First-principles data

Q: What does r2SCAN+rVV10 give for the reaction O-H* + O-VO(OiPr)2* → (O)2VO(OiPr)* + iPrOH (later ligand exchange; following O-H* + VO(OiPr)3 → O-VO(OiPr)2* + iPrOH; the grafted V is bonded to one O of the surface) on amorphous SiO$_{2}$ with 4.1 OH/nm² (surface supercell of 1.45 nm²) (remark: one patch of a glass that a learned potential made)?
A: The zero-point correction to the activation barrier is -0.15 eV and the zero-point correction to the reaction energy (to the separated products) is 0.00 eV.

Q: What does r2SCAN+rVV10 give for the reaction O-Ti(NMe2)3* + O3 → O-Ti(NMe2)2(NMeCH2-OOOH)* (oxidant's insertion; following O-H* + Ti(NMe2)4 → O-Ti(NMe2)3* + HNMe2; the grafted Ti is bonded to one O of the surface) on hydroxylated anatase-phase TiO$_{2}$ (001), terminal OH site density 4.7 per nm² (surface supercell of 1.28 nm²) (remark: an electron probably moves on adsorption; the starting surface has a lower form; the surface has already gained unpaired spins)?
A: The zero-point correction to the activation barrier (from the adsorbed state) is -0.14 eV and the zero-point correction to the adsorption energy before reaction is 0.07 eV.

Task: estimate the r2SCAN+rVV10 result for the reaction O-InEt2* + H2O → O-InEt(OH)* + C2H6 (co-reactant's ligand exchange; following O-H* + InEt3 → O-InEt2* + C2H6; the grafted In is bonded to one O and two OH of the surface) on hydroxylated β-Ga2O3(010), with 5.8 terminal OH and 5.8 bridging OH per nm² (1.37 nm² cell) (remark: the saddle covers only a later part of the step).
Answer: zero-point correction to the activation barrier (from the adsorbed state) -0.14 eV and zero-point correction to the transition-state energy (relative to the separated reactants) 0.00 eV